Simulation summary

GaN (wurtzite, P6_3mc), (0001) thin film, in-plane biaxial strain +3%, homogeneous ferroelectric switching along the path through the planar h-BN-like configuration | LDA (remark: not checked against measurements) | polarization reversal barrier: 438.9 meV per formula unit
reaction Rh(C2H4)2(acac)(g) + 7 HCOOH(g) → Rh(s) + 16 CO(g) + 29/2 H2(g), acac: acetylacetonate | ωB97M(2) with measured sublimation enthalpies (remark: the same calculation in ωB97M-V missed its lab check) | 298 K reaction enthalpy: 12.17 eV